With HSE06 on r2SCAN geometries, we obtain for a Ga atom (neighbours O at 1.82, 1.83 and 1.84 Å; nearest metal Ga at 2.80 Å; 1.68 Å from the defect) at an O vacancy holding one H (charge 0; as H on metal; the missing O was bonded to 2 Ga and 1 Zn; nearest metals Ga at 1.7 Å, Ga at 1.8 Å, Zn at 2.4 Å, Ga at 2.9 Å and Ga at 3.1 Å) in a-Ga-Zn-O (cation ratio Ga:Zn = 5:1) (remark: a learned potential made the glass; this form is never the stable one in HSE06) a s-projected atomic spin population (PAW sphere) of 0.030 electrons, a spin-up minus spin-down p occupancy of the atom's PAW sphere of 0.073 electrons and a local d spin magnetization in the PAW sphere of 0.022 electrons.